Calculations on LZC [P-31m] with r2SCAN+rVV10 yield a shear modulus G of 11 GPa and a Young modulus of 27 GPa. With DFT (r2SCAN), we obtain for PrHfF7 [P21] a shear modulus G of 27 GPa and a Young modulus of 68 GPa.